formula  system  functional  remark  result
adsorbate-free W (110) facet  Cl atom (bonded to 3 W of the surface; one of 2 alike) of reacted BCl3 (split into BCl (on W) and 2 × Cl (on W)), coverage 0.88 per nm²  PBEsol ΔSCF on r²SCAN+rVV10 geometries  not checked against measurements; other products may be lower  core-level Cl 2p3/2 binding-energy shift (relative to Cl bonded to B in gaseous BCl3, after adding the adsorbate-free surface's work function) -2.30 eV
interstitial H near the interface of amorphous SiO2 on amorphous InGaZnO4  1.9 Å into the amorphous InGaZnO4 from interface 2, bonded to 1 O at charge +1, bonded to 1 O at charge -1  hybrid DFT (HSE06)  one site in one model; a metastable level; the glass itself may hold the carrier; the H stays a proton, with its electrons on the stack's own atoms; this method missed its lab check; includes rebonding  vertical level above valence band of amorphous InGaZnO4 (charge 0 to -1) 3.53 eV; relaxation energy after the vertical transition (charge 0 to -1) 1.39 eV; vertical level above valence band of amorphous InGaZnO4 (charge -1 to 0) 0.75 eV; relaxation energy after the vertical transition (charge -1 to 0) 1.40 eV; mass-weighted displacement ΔQ between the charge states (0/-1) 7.1 amu^½ Å
adsorbate-free Ir (111) facet  Cl atom (bonded to 3 Ir of the surface) of reacted SnCl4 (split into Cl3Sn (on Ir) and Cl (on Ir)), coverage 0.98 per nm²  PBEsol ΔSCF on r²SCAN+rVV10 geometries  not checked against measurements; other products may be lower  core-level Cl 2p3/2 binding-energy shift (relative to Cl bonded to Sn in gaseous SnCl4, after adding the adsorbate-free surface's work function) -1.76 eV
wurtzite GaN with 8.33% Y on the cation sublattice  (0001) film at -1% biaxial strain, one quasi-random Ga44Y4N48 cell, single domain  DFT-PBEsol  not checked against measurements  piezoelectric constant e33 0.92 C/m²; piezoelectric constant e31 -0.58 C/m²; piezoelectric constant e15 -0.37 C/m²; piezoelectric constant e31,f of a clamped film -0.89 C/m²
amorphous InGaZnO4 (cooled at 270 K/ps)  Ga atom (bonded to 5 O; 3.75 Å from the defect) at an O vacancy (charge +2; the missing O was bonded to 1 In, 1 Ga and 2 Zn; nearest metals In at 2.4 Å, Zn at 2.4 Å, Ga at 2.6 Å, Zn at 3.0 Å and Zn at 3.2 Å)  DFT (r2SCAN)  such values missed their lab check; a learned potential made the glass; the sign means little, as η is near 1  quadrupole coupling C_Q of ⁷¹Ga 11.9 MHz; field-gradient asymmetry η 0.96
heavily boron-doped ZnO (P63mc, 6.25% of the zinc replaced, 2.6×10²¹ dopant atoms/cm³)  periodic array of neutral dopants, at the undoped r2SCAN lattice, no spin-orbit coupling  LAK on r²SCAN geometries  not checked against measurements; the Fermi level is uncertain  Fermi level above the conduction band edge 1.540 eV
the reaction MoBr4* + SiCl3* → MoBr3* + SiBrCl3* on Si-terminated tetragonal MoSi2(112)  -  optB88-vdW//rev-vdW-DF2  the same calculation in rev-vdW-DF2 missed its lab check; close to its periodic image, so may depend on the cell's size; further bonds break past the saddle  activation barrier from the separately adsorbed reactants 1.42 eV
anatase-phase TiO2 with 2 Al substituted for Ti and 2 Li inserted interstitially in a cell of 8 formula units  lowest arrangement found, stress-free, space group P-4m2, the ideal anatase cell's axes a ≤ b  PBEsol on r²SCAN+rVV10 geometries  this method missed its lab check  optical permittivity along a 6.10; optical permittivity along b 6.10; optical permittivity along c 5.23
Si(001)-(2×1) with H on the surrounding sites and one Sb atom in the nearest non-bonded equivalent top-layer site  reaction SiH2Cl2(g) → SiH2Cl* + Cl* (dissociative adsorption) at the two atoms of one dimer (bare Si and bare Si), no H on Sb, 2.36 nm² cell  r²SCAN+rVV10  not checked against measurements  adsorption energy before reaction (negative if bound) -0.41 eV; reaction energy (from the separated reactants to the product) -2.43 eV
the aqueous cleavage of the Ge-O bond of GeCl(OH)2-OGeH3 (a cluster model of GeO2) by H2O2 (keeping its O-O bond)  3 further explicit waters, etchant at 1 mol/L, associative path  LC-ωPBE-D3(BJ)/SMD//B3LYP-D4  this method missed its lab check  Gibbs energy barrier at 25 °C (largest rise from the reactants or any minimum reached first) 55.7 kJ/mol; log10 of the Eyring rate per bond in s⁻¹ (25 °C, 1 mol/L of etchant) 3.0
m-HfO2 (-101) slab in vacuum (P21/c, 8 cation layers)  with 1 × (O replaced by NH) on each face per 35 Å² cell  r²SCAN on r²SCAN+rVV10 geometries  not checked against measurements; sensitive to the arrangement of H  magnitude of the difference between its faces' vacuum levels 0.00 eV
gaseous HfOI2⁺  doublet, cation of: diiodooxohafnium  ωB97X-D3(BJ)  -  Hf-O distance 1.710 Å; Hf-I distance (center to ligand) 2.719 Å; I-Hf-I angle 73 degrees; I-Hf-O angle 109 degrees
fluorinated monoclinic HfO2(-111) surface at a F coverage of 18.3 nm⁻²  reaction Hf* + 4 F* + 3 C2H6(g) → Hf vacancy + HfF(C2H5)3(g) + 3 HF(g) at a top Hf atom (originally bonded to already come out onto the surface, 6.3 Å from its site, and has 6 F), in a rebuilt form of the surface, 1.31 nm² cell  RPBE//r²SCAN+rVV10  r2SCAN+rVV10 missed its lab check on which materials etch; the surface has many rebuilt forms, and lower ones may exist; the surface is metastable, as it has a lower form  overall reaction energy per atom removed 8.52 eV
one Al atom on suspended single-layer 1H-MoS2 containing one Mo vacancy  where it lands  r²SCAN+rVV10  -  Bader charge of Al 2.38 e; Hirshfeld moment of Al 0.08 μB; net spin moment 3 μB; shortest Al-S distance 2.41 Å
reaction AlCpCl* → Al(Cp)* + Cl* on Al-terminated θ-CuAl2(001)  -  harmonic transition-state theory on r²SCAN+rVV10//rev-vdW-DF2  the same calculation in rev-vdW-DF2 missed its lab check on barriers  log10 of the forward rate constant in s⁻¹ (200 °C) 6.7; log10 of the forward rate constant in s⁻¹ (300 °C) 7.4; log10 of the forward rate constant in s⁻¹ (400 °C) 7.9; log10 of the backward rate constant in s⁻¹ (300 °C, per site at unit coverages) 8.6
Σ99 (7 7 10)[1-10] symmetric tilt grain boundary in bcc Mo  -  DFT (r2SCAN)  this method missed its lab check  grain boundary energy 1.952 J/m²; excess volume per area 0.20 Å